First-principles data

Within HSE06, a film, in (100) orientation, of Zr2ZnAl (approximately 11 Å in thickness, {110}-oriented in the parent tetragonal frame, thallium in place of the outermost aluminum) is found to have a density of states within about 0.2 eV of the Fermi level of 0.652 states/eV per atom.

The (11-20) facet of Fe2CoNi [R3m] (7.4 Å slab) was studied in HSE06, where its calculated band gap equals 0.00 eV.